When H_i near the a-La₂O₃/a-HfO₂ interface (1.2 Å from interface 1 in a-La₂O₃, bonded to 1 O for q = +1 and to 3 La for q = -1) is calculated with TASK (remark: one site in one model; a metastable level in HSE06; includes a wider rearrangement of the stack; the H stays a proton, with its electrons on the stack's own atoms; not converged with the cell's size; the same calculation in HSE06 missed its lab check), the thermodynamic charge-state transition energy (+1/0) measured from the valence band top of amorphous La₂O₃ is 3.60 eV and the thermodynamic charge-state transition energy (0/-1) measured from the valence band top of amorphous La₂O₃ is 0.92 eV.
When F-decorated O vacancy near the interface of amorphous La₂O₃ on amorphous SiO₂ (in the amorphous La₂O₃, 0.5 Å away from interface 1) is calculated with TASK (remark: one site in one model; includes a wider rearrangement of the stack; the same calculation in HSE06 missed its lab check), the thermodynamic charge-state transition energy (+1/-1) measured from the valence band top of amorphous La₂O₃ is 3.30 eV.